When the reaction O-H* + Al(iBu)3 → O-Al(iBu)2* + isobutane (Al(iBu)3 = triisobutylaluminium) on amorphous SiO2 with 4.1 OH/nm² (1.45 nm² cell, gas at 10 Pa) is calculated with transition-state theory on optB88-vdW//r2SCAN+rVV10 (remark: not checked against measurements; one patch of a glass that a learned potential made; the reference surface relaxed to a lower form; the slab has a lower form), the log10 of the rate constant of desorption of the gaseous product in s⁻¹ (250 °C) is 12.2.

We ran transition-state theory on r2SCAN+rVV10 on the reaction C2H3O* + H2O → C2H4O + OH* at a full inhibitor layer of acetic acid (bound by AcOH → C2H3O* + O* + ½ H2; 3.9 per nm²) on Mo (110), bare (1.54 nm² cell, gas at 10 Pa) (remark: this method missed its lab check on layers' densities and losses) and found that its log10 of the rate constant of desorption of the gaseous product in s⁻¹ (250 °C) is 6.6 and its log10 of the reaction probability per collision (250 °C) is -7.5.

When the reaction O-H* + HfCp2Me2 → O-Hf(C5H5)2Me* + CH4 (HfCp2Me2 = bis(cyclopentadienyl)dimethylhafnium) at a full inhibitor layer of bis(dimethylamino)dimethylsilane (bound by SiMe2(NMe2)2 + H* → SiC4H12N* + C2H7N; 1.7 per nm²), less one molecule per cell, on amorphous HfO2 with 6.7 OH/nm² (1.19 nm² cell, gas at 10 Pa) is calculated with transition-state theory on r2SCAN+rVV10 (remark: not checked against measurements; one patch of a glass that a learned potential made; with estimated vibrations), the log10 of the rate constant of desorption of the gaseous product in s⁻¹ (250 °C) is 11.6 and the log10 of the reaction probability per collision (250 °C) is -6.4.

When the reaction O-H* + TiCl4 → O-TiCl3* + HCl at a full inhibitor layer of aniline (bound by aniline + OH* → C6H6N* + H2O; 2.7 per nm²), less one molecule per cell, on amorphous TiO2 with 4.1 OH per nm² (1.46 nm² cell, gas at 10 Pa) is calculated with transition-state theory on r2SCAN+rVV10 (remark: not checked against measurements; one patch of a glass that a learned potential made; with estimated vibrations), the log10 of the rate constant of desorption of the gaseous product in s⁻¹ (250 °C) is 12.5 and the log10 of the reaction probability per collision (250 °C) is 0.0.